Compound, Space group, Case, Method, Result
CaLa2O4, Pnma, -, r²SCAN, mean Bader charge (Ca) 1.58 e; mean Bader charge (La) 2.05 e; mean Bader charge (O) -1.42 e
tetragonal AgYbF4, I4/mcm, -, r²SCAN, "electrons per atom (filled shells, Ag 4d) 9.9; band centre from the valence band top (filled shells, Ag 4d) -0.98 eV; electrons per atom (filled shells, Yb 5d) 0.9; band centre from the valence band top (filled shells, Yb 5d) -4.94 eV; electrons per atom (filled shells, Yb 4f) 13.1; band centre from the valence band top (filled shells, Yb 4f) -1.77 eV"
KLiVF6, C2, -, r2SCAN+U, nearest neighbours (V–F) 1.84 Å; nearest neighbours (Li–F) 1.98 Å; nearest neighbours (K–F) 2.64 Å
monoclinic Co3Rb8O8, C2/m, -, r2SCAN+U, calculated band gap 1.97 eV
rhombohedral Rh3PdNa3O8, R-3m, -, r²SCAN, formation energy -1.21 eV/atom
triclinic CoC2O4·4H2O, P-1, -, r2SCAN+U+rVV10, volume 8.8 Å³/atom
orthorhombic Ta3HfB4, Pmm2, -, r²SCAN, colour CIELAB (L*) 75; colour CIELAB (a*) 3; colour CIELAB (b*) 5; colour CIELAB (C*) 6
monoclinic Sc5RbTe8, C2/m, -, r2SCAN+rVV10, hole mass (along b) 0.18 m_e; hole mass (at 6° from the normal to the bc plane) 0.38 m_e; hole mass (at 6° from c) 1.1 m_e
orthorhombic Ga3Au2Pd, Pmc21, -, r²SCAN, interband ε2 (0.5 eV) 86; interband ε2 (0.75 eV) 61; interband ε2 (1 eV) 44; interband ε2 (1.25 eV) 37; interband ε2 (1.5 eV) 32; interband ε2 (2 eV) 29
cubic CoFeTiGe, F-43m, -, r²SCAN, elastic constant (C11) 299 GPa; elastic constant (C12) 125 GPa; elastic constant (C44) 125 GPa
Cs2NiAs2, Cmcm, -, r2SCAN+rVV10, mean Bader basin volume (Cs) 37.1 Å³; mean Bader basin volume (Ni) 15.7 Å³; mean Bader basin volume (As) 33.0 Å³
orthorhombic Y3La5O12, I212121, -, r²SCAN, electron mass (along b) 0.67 m_e; electron mass (along a) 0.68 m_e; electron mass (along c) 0.71 m_e
tetragonal SnCuOS, P4/nmm, Sn-119 Moessbauer spectrometry, r2SCAN+rVV10, isomer shift against CaSnO3 or SnO2 (Sn) 2.61 mm/s; quadrupole splitting (Sn) 2.13 mm/s; field gradient Vzz (Sn) -25.7 ×10²¹ V/m²; field gradient's asymmetry (Sn) 0.00
Rb2TbGaSi4O12, C2/c, -, r²SCAN, "electrons per atom (filled shells, Rb 4p) 6.0; band centre from the valence band top (filled shells, Rb 4p) -8.66 eV; electrons per atom (filled shells, Tb 5d) 1.2; band centre from the valence band top (filled shells, Tb 5d) -2.49 eV; electrons per atom (filled shells, Ga 4s) 0.5; band centre from the valence band top (filled shells, Ga 4s) -6.48 eV"
triclinic C7H16AgB11N4, P-1, -, r2SCAN+rVV10, electron density of states mass 6.5 m_e; effective density of conduction states at 300 K 4.2e+20 per cm³; distance to the next conduction band 0.17 eV; hole mass 32 m_e; hole density of states mass 15 m_e; effective density of valence states at 300 K 1.5e+21 per cm³
monoclinic SnTl2Rb2Br6, C2/m, -, r2SCAN+rVV10, nearest neighbours (Sn–Br) 2.99 Å; nearest neighbours (Tl–Br) 3.26 Å; nearest neighbours (Rb–Br) 3.37 Å
hexagonal Bi3Al3Y10, P-62m, -, r²SCAN, magnetisation 0.016 T; spin polarisation at Fermi level -7 %
RbLiOsBr6, P312, 189Os Mössbauer spectrum, r2SCAN+rVV10, isomer shift against a source of ¹⁸⁹Ir (Os) 1.08 mm/s
Sc6Co2Sn, Immm, -, r²SCAN, "electrons per atom (filled shells, Sc 3d) 1.9; band centre from the Fermi level (filled shells, Sc 3d) -1.46 eV; electrons per atom (filled shells, Co 3d) 8.0; band centre from the Fermi level (filled shells, Co 3d) -1.74 eV; electrons per atom (filled shells, Sn 5s) 1.4; band centre from the Fermi level (filled shells, Sn 5s) -7.89 eV"
rhombohedral Fe3O8, R-3m, -, r2SCAN+U, "electrons per atom (filled shells, Fe 3d) 5.7; band centre from the Fermi level (filled shells, Fe 3d) -6.22 eV; electrons per atom (filled shells, O 2p) 4.6; band centre from the Fermi level (filled shells, O 2p) -4.37 eV"
tetragonal Ga2Cu4MnMg, P4/mmm, -, r²SCAN, nearest neighbours (Cu–Ga) 2.56 Å; nearest neighbours (Mn–Cu) 2.56 Å; nearest neighbours (Mg–Cu) 2.62 Å
rhombohedral La8Sb4AsSe3, R-3m, -, r2SCAN+rVV10, mean Bader charge (La) 1.59 e; mean Bader charge (Sb) -1.65 e; mean Bader charge (As) -1.77 e; mean Bader charge (Se) -1.45 e
rhombohedral Zr3FeF15, R-3c, -, HSE, sizes of the largest moments within atomic spheres (Fe) 4.17 μB
orthorhombic CuBaP, Cmcm, -, r2SCAN+rVV10, interband ε2 (3 eV) 5.9; interband ε2 (5 eV) 6.5